According to HISS, V_OH defect (one H inside an O vacancy) in amorphous InGaZnO₄ (mean over sites) (remark: a learned potential made the glass; not checked against measurements) has a ΔE_fill per H from H₂ gas, empty vacancy q = 0, filled vacancy q = +1, EF at CBM (negative = energetically favourable) of -0.37 eV and a ΔE_fill per H from H₂ gas, empty vacancy q = +2, filled vacancy q = +1, EF at CBM (negative = energetically favourable) of -0.95 eV.
At the rev-vdW-DF2 level, inward diffusion of C at the Si-terminated C54-TiSi2(111) surface (axes a < b < c, 1.5 C atoms/nm², from its most stable site on the surface to that up to 2.15 Å deep) (remark: not checked against measurements; the clean surface is partly reconstructed; a host atom moved far off its site) shows an overall electronic energy barrier (w/o ZPVE) of 1.39 eV, a ZPE(TS) − ZPE(IS) of -0.03 eV and a kinetic prefactor (300 °C) of 9.4e+12 s⁻¹.
At the transition-state theory on optB88-vdW//r2SCAN+rVV10 level, the reaction Ru(PhEt)(Et-chd) → Ru(PhEt)* + Et-chd (Ru(PhEt)(Et-chd) = (1-ethyl-1,4-cyclohexadiene)(ethylbenzene)ruthenium) at a full inhibitor layer of (dimethylamino)trimethylsilane (bound by SiMe3(NMe2) + H* → SiC3H9* + C2H7N; 0.7 per nm²) on methylated amorphous SiO₂ as a model for SiOCH, with 2.8 Si–CH₃ nm⁻² and 1.4 OH nm⁻² (1.45 nm² cell, gas at 10 Pa) (remark: not checked against measurements; crowded by its periodic images; no saddle was found; one patch of a glass that a learned potential made; the products lie above the transition state; the slab may have a lower form; with estimated vibrations) shows a base-10 logarithm of the per-site net rate in s⁻¹ at 150 °C, assuming no competing reactions of -36.0, a base-10 logarithm of the per-site net rate in s⁻¹ at 250 °C, assuming no competing reactions of -29.1 and a base-10 logarithm of the per-site net rate in s⁻¹ at 350 °C, assuming no competing reactions of -24.4.
At the DFT (PBEsol) level, the band of the antisymmetric deformation of CH3 bonded to Si (6 modes per cell) at the reacting site after the step O-H* + SiMe3(NMe2) → O-SiMe3* + HNMe2 on 4H-SiC(0001), with one OH on each top Si atom (1.0 nm² cell) (remark: an idealized termination; the product may have lower forms) shows an intensity-weighted average harmonic wavenumber of 1392 cm^-1.